{"compound": "Sb2STe2", "system": "sheet, +1.2% biaxial strain in its plane", "method": "DFT-PBE", "IP [eV]": 5.27}